1. C₃PbSi₂ in P6₃mc, hexagonal, -1.5% biaxial strain parallel to (112̄0): PBEsol (remark: doubtful: the gap is so narrow that the bands may be inverted) hole mass (harmonic mean over directions) 0.512 m_e
2. AuCl₆Cs₂Sb in P4/mmm, tetragonal, 2 GPa: optB88-vdW (remark: doubtful) density of states at the Fermi level 0.139 states/eV per atom
3. rock-salt zirconium mononitride, +2.4% biaxial strain in (001), no Poisson relaxation: PBEsol (remark: without LO-TO splitting) highest zone-center phonon 493 cm⁻¹
4. GaSeTeTl in P4mm, tetragonal: PBEsol density 7.934 g/cm³, mean distance to the nearest neighbour 3.048 Å, lattice constant a 3.410 Å, lattice constant c 8.653 Å, mean distance from the Tl site to its 13 nearest neighbours 3.461 Å